Simulation summary

- gas-phase reaction TeCl(NEt2) → TeCl + NEt2: a collision-limit estimate on PBE0-D3(BJ) (remark: not checked against measurements; spin-orbit coupling is treated only roughly) log₁₀ of the upper-bound high-pressure-limit rate coefficient in s⁻¹ at 200 °C -2.0, log₁₀ of the upper-bound high-pressure-limit rate coefficient in s⁻¹ at 300 °C 1.6, log₁₀ of the upper-bound high-pressure-limit rate coefficient in s⁻¹ at 400 °C 4.1
- CH₂-bridged OSG (SiCOH) with CH₂ at 25% of the bridging sites (modeled as Si₃₂C₁₆O₄₈H₃₂), reaction Si-C + HF → Si-F + H-C of one molecule with one Si-C bond, minimum over the sampled bonds of this type: r²SCAN+rVV10 (remark: this method missed its lab check on reaction energies; the glass is a bond-switching model) net reaction energy E_rxn (reference: molecule in vacuum and empty glass matrix, negative values favorable) -1.72 eV
- amorphous SiO₂ dried to 1.4 free OH per nm², with strained Si atoms exposed, reaction O-H* + HfCl4 → O-HfCl3* + HCl at a full inhibitor layer of aniline (bound by aniline → C6H6N* + H*; 1.4 per nm²), less one molecule per cell,, cell footprint 1.45 nm²: r²SCAN+rVV10 (remark: one patch of a glass that a learned potential made; the slab has a lower form) length of the reacting H–Cl bond in the transition-state structure 1.43 angstrom, length of the reacting Hf–O bond in the transition-state structure 2.04 angstrom, length of the reacting O–H bond in the transition-state structure 1.38 angstrom, length of the reacting Hf–Cl bond in the transition-state structure 2.73 angstrom
- 8-cation-layer CeO₂(110) slab (fluorite, Fm-3m) in vacuum, 2 O per face in a 42 Å² surface unit cell, each replaced with 2 F: r²SCAN+rVV10 (remark: not checked against measurements) surface stress σs parallel to the 5.43 Å side of the cell (+ tensile, − compressive) -0.86 N/m, tension-positive surface stress at right angles to the cell's 5.43 Å side -0.01 N/m, magnitude of the shear component of the surface stress along the 5.43 Å axis 0.01 N/m
- amorphous oxide with a metal composition of In:Ga:Zn = 2:2:1, O atom (bonded to 2 Ga and 1 Zn at 1.85 to 1.94 Å), undefected host, quenched structure no. 8: r²SCAN with semicore states (remark: such values missed their lab check; a learned potential made the glass) C_Q(¹⁷O) 6.21 MHz
- Ruddlesden-Popper phase Ca₃Zr₂O₇, (001) film at +2% biaxial strain, space group Cmc21, the ideal Ruddlesden-Popper cell's axes a ≤ b: r²SCAN+rVV10 (remark: not checked against measurements) average polar displacement of Zr along a 0.052 angstrom, average polar shift of Zr in the b direction 0.052 angstrom, c component of the average Zr polar displacement 0.000 angstrom, ionic polarization calculated from formal charges 15.6 μC/cm²
- bare (0001) surface of α-Al₂O₃, surface Al atom (bonded to 3 O, and to O of the adsorbate; 0.4 Å above the adsorbate-free surface's top heavy atom) beside intact adsorbed AlMe2(OiPr), coverage 0.73 × 10¹⁴ cm⁻²: PBEsol ΔSCF on r²SCAN+rVV10 geometries (remark: its lab check passed, but had no case like this; at best metastable, as a reacted form is lower) Al 2p3/2 binding energy shift relative to the substrate peak 0.27 eV
- gas-phase dissociative ionization e⁻ + RuMeCl3 → RuMeCl2⁺ + Cl + 2 e⁻: ωB97M-V//ωB97X-D3(BJ) (remark: not checked against measurements; a ground state's spin is unsure) thermochemical threshold Eth(0 K) 11.72 eV
- polar orthorhombic (Pca21) ZrO₂ with Si on 6.25% of the cation sites, (111)-oriented film, ε = -1% (biaxial), one Zr₃₀Si₂O₆₄ special quasirandom structure, monodomain, x1 along the long cell axis, x3 along P referenced to fluorite: r2SCAN (remark: not checked against measurements; the polar phase is strongly distorted) out-of-plane d33,f of a substrate-clamped film -8.17 pm/V
- 60° asymmetrical (9̄ 3 4)//(5̄ 1̄ 20) boundary in C11b-structured WSi₂: RPBE (remark: not checked against measurements) grain boundary energy 1.44 J m-2
- Ga2O3 [C2/m], β-gallia-type structure, axes b < c < a, β = 104°, in tension along [001], other stresses relaxed: HSE06 on r²SCAN geometries (remark: on a coarse k-mesh that may miss the band edges) band-gap energy at the highest point of the r2SCAN stress–strain curve 3.90 eV
- sphalerite ZnSe, Zn-site B, charge state +1, free-carrier scattering neglected, defect concentration 1 × 10²⁰ cm⁻³: HSE06 (partly with r²SCAN force constants) + T-matrix and Boltzmann transport (remark: the same calculation in r2SCAN missed its lab check on dopants that give free carriers) average phonon-defect scattering rate at 0.5 THz due to the mass difference only 0.013 ns⁻¹, average phonon-defect scattering rate at 1 THz due to the mass difference only 0.24 ns⁻¹, average phonon-defect scattering rate at 1.5 THz due to the mass difference only 1.6 ns⁻¹, average phonon-defect scattering rate at 2 THz due to the mass difference only 9.0 ns⁻¹, average phonon-defect scattering rate at 3 THz due to the mass difference only 48 ns⁻¹